compound, space group, system, method, remark, result, experimental value
IF, P21/c, -, DD-PBE0, -, calculated smallest direct gap 2.705 eV, -
AuAsO4, No. 15, -, WC, doubtful: it relaxed to a cell whose proportions differ from the given one's by over 8%, volume per atom 16 Å^3/atom, -
HgBe3S2Se2, No. 25, -0.8% (001) biaxial strain, r2SCAN, -, longest Se–X distance (X = first-shell neighbor) 2.241 angstrom; lattice strain Δd/d0 of the (001) planes 0.706 %, -
TiAu4, No. 87, +0.75% uniaxial strain parallel to [100], r2SCAN+SOC, -, mean density of states in a window of roughly ±0.2 eV centred on EF 0.614 states/eV per atom, -
CaLa2Al2, No. 65, -, HSE06, -, mean density of states in a window of roughly ±0.2 eV centred on EF 1.025 states/eV per atom, -
TaNbMoP3, No. 146, -, r2SCAN, -, calculated band-gap energy 0.0 eV, -
ordered Hf0.25Ti0.75N, No. 139, -, BEEF-vdW, -, formation energy -1.6 eV atom⁻¹, -
beryllia, No. 136, -, r2SCAN0, -, calculated band-gap energy 10.4 eV, BeO (adamantine): band gap = 10.5 eV (300 K)
potassium auride, No. 63, -, HSE06, -, calculated band-gap energy 0.2 eV, -
Pd3Pt3Cu2, No. 71, -, EAM (force field), -, bulk modulus K 215 GPa, -
ScFePt2, No. 12, -, PBEsol+SOC, -, mean density of states in a window of roughly ±0.4 eV centred on EF 0.835 states/eV per atom; max. atomic spin moment ms 2.697 μ_B; largest single-atom μ_orb (magnitude) 0.105 μ_B, -
Mn2Fe4Al3Sn3, Imm2, -, HSE06, -, mean density of states in a window of roughly ±0.4 eV centred on EF 0.360 states/eV per atom; spin polarization near the Fermi level -30.12 %; max. atomic spin moment ms 3.724 μ_B; enthalpy of mixing ΔH_mix from the Cmmm end members MnFe2Sn3 and MnFe2Al3 18.49 meV/atom, -
In6P5N, C222, -, PET-MAD-S 1.6 (machine-learned potential), -, "lowest zone-centre optic mode frequency (negative when imaginary) 62.92 1/cm; average κL at room temperature 35.52 W/(m·K); isotopically pure lattice thermal conductivity κ_pure at room temperature, averaged over x, y and z 35.72 W/(m·K)", -
ordered InP0.4Sb0.6, No. 119, -, MACE-MPA-0 (machine-learned potential), without LO-TO splitting, highest-frequency Γ mode without LO–TO splitting 275 1/cm, -
LaPtGe3, No. 107, +1.5% uniaxial strain parallel to [001], HSE06, -, volume per atom 20 Å^3/atom, -
LiCuS, No. 63, -, PBEsol, -, volume per atom 14 Å^3/atom, -
CsMgZn3P3, Pmm2, -, MACE-MPA-0 (machine-learned potential), -, volume per atom 23 Å^3/atom, -
CaHf2Ir2, No. 139, at the lattice parameters of CaNb2Ir2, r2SCAN, -, "mean density of states in a window of roughly ±0.2 eV centred on EF 0.659 states/eV per atom; Drude ħω_p (rms average over x, y and z) 3.931 eV; basal-plane Drude plasma energy ħω_p 3.443 eV; Drude plasma frequency for light polarized along c 4.760 eV; ⟨ρλ⟩ (orientational average) 14.62 10⁻¹⁶ Ω m²; resistivity–mean free path product in the basal plane 18.08 10⁻¹⁶ Ω m²", -
Li3Tl2Br5, No. 12, -, PBEsol, -, static εr 15, -
ordered CdS0.25Te0.75, No. 12, -, r2SCAN, -, ρ 6.831 g/cc; average nearest-neighbor distance ⟨dNN⟩ 2.856 angstrom; unit cell dimension a 14.00 angstrom; cell length b 4.177 angstrom; c 7.304 angstrom; angle between the a and c axes of the conventional cell 100.3 degrees, -
PtSnTe3S, P3m1, -, r2SCAN+D3(BJ), -, volume per atom 26 Å^3/atom, -
SrCaAuSb, No. 216, -, LDA, -, bulk modulus K 52 GPa, -
ordered InP0.75Sb0.25, No. 25, -, r2SCAN, doubtful: the gap is so narrow that the bands may be inverted, electron effective mass 0.04 m_e, -
ordered Mg0.75Zn0.25O, No. 65, +2% (001) biaxial strain, LDA, -, total energy per atom referenced to zero strain 8.555 meV/atom; half-trace of the in-plane stress tensor (compression negative) 7.233 GPa, -